Q: What does RPBE-D3//r²SCAN+rVV10 give for AlMe2Cl adsorbed on Si(111), with one CH3 on each top Si atom (intact molecule, surface coverage 0.87 nm^-2) (remark: not checked against measurements; counts from the monomer, though the vapour can be largely dimers)?
A: The Ead (negative values indicate attraction to the surface) is -0.42 eV.

Q: What does rev-vdW-DF2 give for Rh(C2H4)2(acac) adsorbed on Rh(111) precovered with 15.9 Si per nm² (1.57 nm² cell, acac: acetylacetonate) (remark: this method missed its lab check on clean surfaces)?
A: The adsorption energy, with more negative values meaning stronger binding is -1.00 eV.

Task: estimate the HSE06-D3//r²SCAN+rVV10 result for Cl/GaAs(110) (atomic adsorption, surface precovered with one OH per top Ga and one H per top As) (θ = 0.74 nm⁻²) (remark: not checked against measurements; a bond of the surface opens).
Answer: Ead (negative values indicate attraction to the surface) -2.44 eV and energy of adsorption from half an isolated Cl₂ molecule -1.13 eV

Q: What does HSE06-D3//r²SCAN+rVV10 give for trisilylamine adsorbed on amorphous Al2O3 with 7.2 F per nm² (intact molecule, surface coverage 0.90 nm^-2) (remark: not checked against measurements; one small patch, and a learned potential made the glass; the surface is metastable, as it has a lower form)?
A: The Ead (negative values indicate attraction to the surface) is -1.39 eV.

Task: estimate the rev-vdW-DF2 result for Si₃H₈(ads) on NiSi₂(111) with Si termination (remark: this method missed its lab check).
Answer: adsorption energy, with more negative values meaning stronger binding -0.53 eV and reaction energy of formation from gaseous SiH₄ and gaseous H₂ -0.37 eV

Task: estimate the rev-vdW-DF2//r²SCAN+rVV10 result for SiMe3Cl adsorbed on amorphous Si2N2O with 1.7 NH2, 3.4 OH and 3.4 NH per nm² (intact molecule, surface coverage 0.85 nm^-2) (remark: not checked against measurements; one small patch, and a learned potential made the glass; the surface is metastable, as it has a lower form).
Answer: Ead (negative values indicate attraction to the surface) -0.54 eV

Task: estimate the rev-vdW-DF2 result for SiI₃N(CH₃)₂ on (110)-oriented tetragonal MoSi₂ with a mixed Mo/Si terminating layer (remark: this method missed its lab check).
Answer: adsorption energy, with more negative values meaning stronger binding -2.88 eV and ΔEf (references: CH₄(g), NH₃(g), SiH₄(g), HI(g), H₂(g)) -3.54 eV

Q: What does ωB97M-V//r²SCAN+rVV10 give for AlMe2Cl adsorbed on AlN(10-10), with one NH2 on each top Al and one H on each top N (intact molecule, surface coverage 1.08 nm^-2) (remark: not checked against measurements; counts from the monomer, though the vapour can be largely dimers)?
A: The Ead (negative values indicate attraction to the surface) is -1.83 eV.